Computed values

At the G0W0 with spin-orbit coupling level, ordered Mg₀.₅Zn₀.₅S [P4̄m2] shows a theoretical band gap of 4.5 eV. At the HSE level, Nd₂MgSnO₆ [P2₁/c] shows a volume of 13 Å³/atom. According to r²SCAN, the (211) facet of ZnScGaO₄ [Imma] has a surface energy of 1.4 J/m2. At the the study of a defect (r2SCAN, against HSE06's band edges) level, the cobalt interstitial in pyrochlore-type scandium pyrosilicate shows a defect's formation energy in mid-gap, under the growth that favours it of 4.47 eV and an interstitial's formation energy in mid-gap, from its element of 4.47 eV.